| Compound | Symmetry | observed | Functional | Remark | Result |
|---|---|---|---|---|---|
| MgScInS4 | Imma | - | DD-RSH-CAM | - | theoretical band gap 2.1 eV |
| PF3 | Ama2 | - | HSE06+D3 | without LO-TO splitting | maximum zone-center phonon frequency (no LO-TO splitting) 859 cm^-1 |
| Cu2GeSSe2 | Cmc21, no. 36 | - | HSE06 | - | theoretical band gap 1.1 eV |
| CdSnAs2 | P-4m2, no. 115 | CdSnAs2 (I-42d): thermal conductivity 4 W/(m K) (298 K); CdSnAs2 (chalcopyrite, I-42d): thermal conductivity 4 W/(m K) (300 K) | PBEsol | - | lowest q = 0 optical phonon frequency ν_opt (minus sign if imaginary) 42.61 cm^-1; isotropic average of the lattice thermal conductivity tensor at 300 K 8.680 W m-1 K-1; 300 K lattice thermal conductivity (LTC) transverse to the c axis 9.137 W m-1 K-1; κ_L,c(300 K) 7.766 W m-1 K-1; average lattice thermal conductivity of the isotopically pure crystal at 300 K 8.897 W m-1 K-1 |